CaMg2CdTe3Se [Fmm2, no. 42]
functional: sX-LDA
remark: doubtful: it includes the strain energy of another functional's geometry
total energy with respect to the Immm-ordered phase: 22.10 meV per atom